DFT results

Compound & Space group & Theory & Largest spin moment on one atom [μB] & Largest orbital moment on one atom, in size [μB] & Energy relative to the F-43m order [meV/atom] \\
\hline
HoNaRbKF6 & P4/nmm & PBEsol+SOC & 3.746 & 3.185 & 49.74 \\